{"compound": "LiGaTe2", "space_group": "R3m", "system": "neutral Te vacancy (next to 3 Ga and 1 Li), 28-atom cell, chemical potentials of the pure elements", "method": "GGA-PBEsol", "formation energy E_f [eV]": 2.93}
{"compound": "NaCu2", "space_group": "Fd-3m", "system": "neutral Cu vacancy, Cu-rich environment, 48 atoms per supercell", "method": "PET-MAD-S 1.6 (machine-learned potential)", "formation energy E_f [eV]": 0.89}
{"compound": "InGaSbAs(11-20)", "space_group": "R3m", "system": "film thickness 8.8 Å", "method": "MACE-MPA-0 (machine-learned potential)", "surface energy γ [J/m^2]": 0.32}
{"compound": "FePtNi6", "space_group": "Fm-3m", "system": "Cu incorporated on the Fe sublattice, site fraction 1/4", "method": "GGA-PBEsol", "unit-cell edge length a [Å]": 7.101, "avg. dopant–NN distance (12 neighbors) [Å]": 2.530, "per-atom volume change ΔV/V0 [%]": -0.107}